Calculated properties

HSE06 on r2SCAN geometries gives a Ga atom (bonded to 5 O; 3.75 Å from the defect) at interstitial H (charge -1; as H on metal; nearest metals In at 1.9 Å, In at 1.9 Å, Ga at 2.7 Å, Ga at 2.8 Å and Ga at 3.3 Å) in amorphous In-Ga oxide (In:Ga = 1:2) (remark: such values missed their lab check; a learned potential made the glass; usually not the lowest form at this charge) a quadrupole coupling C_Q of ⁷¹Ga of 23.9 MHz.